compound; system; theory; remark; net charge on Ga from ground-state IAO population analysis [e]
slab of Al₀.₂₅Ga₀.₇₅N with Si₃N₄-covered polar faces; "Ga atom (bonded to 3 N at 1.88 to 1.89 Å; 2.3 Å from the defect's centre; 1.1 Å into the Al0.25Ga0.75N from the interface at the metal face (0001) of Al0.25Ga0.75N) at an N vacancy (charge +3; 1.2 Å into the amorphous Si3N4 from the interface at the metal face (0001) of Al0.25Ga0.75N) in a stack"; DFT-HSE06; one small model of the interface; 0.91
amorphous Al₂O₃/amorphous InGaZnO₄ heterostructure; "Ga atom (bonded to 5 O at 1.91 to 2.01 Å; 3.7 Å from the defect's centre; 0.6 Å into the amorphous InGaZnO4 from the interface) at a Ga vacancy with added 2 H (charge -1; 2.3 Å into the amorphous InGaZnO4 from the interface) in a stack"; DFT-HSE06; "one small model of the interface; includes a wider rearrangement of the stack; an unsure alignment; the passivant doesn't stay bonded at the defect"; 1.03
Al₀.₂₅Ga₀.₇₅As/GaAs(001) with the Al₀.₂₅Ga₀.₇₅As coherently strained to the substrate; "Ga atom (bonded to 4 As at 2.44 to 2.49 Å; 2.5 Å from the defect's centre; 6.3 Å into the Al0.25Ga0.75As from the interface) at interstitial H (charge -1; 4.8 Å into the Al0.25Ga0.75As from the interface) in a stack"; DFT-HSE06; "one small model of the interface; the alloy is an ordered stand-in"; 0.11
a-Al₂O₃/β-Ga₂O₃(-201); "Ga atom (bonded to 5 O at 1.83 to 2.17 Å; 3.6 Å from the defect's centre; 0.2 Å into the β-Ga2O3 from the interface) at interstitial H (charge +1; 0.5 Å into the amorphous Al2O3 from the interface) in a stack"; DFT-HSE06; "one small model of the interface; the glass has partly ordered"; 1.16